Computed values

MACE-MPA-0 (machine-learned potential) gives YMn6Sn2Si2Ge2 [P6/mmm] a VRH shear modulus G of 77.98 GPa, a VRH-averaged elastic modulus E of 191.1 GPa, a second-order elastic constant C11 of 199.4 GPa, a second-order elastic constant C12 of 62.81 GPa, a second-order elastic constant C13 of 58.44 GPa and a second-order elastic constant C33 of 299.3 GPa. DFT-LDA gives a film with its surfaces parallel to the (110) planes of indium arsenide (around 9 angstroms thick, outermost arsenic swapped out for nitrogen) (remark: doubtful: the gap is so narrow that the bands may be crossed or inverted) a calculated energy band gap of 0.14 eV. DFT (PBE) gives a film with its surfaces parallel to the (111) planes of ruthenium (around 11 angstroms thick, outermost ruthenium swapped out for cobalt) a work function φ of 4.75 eV. DFT-LDA predicts that a neutral Sn vacancy in Mg2TiSnO6 [R3] (40-atom cell) (remark: doubtful) has a M_tot per cell of 4 μ_B and a maximum spin magnetic moment on a single atom of 0.689 μ_B.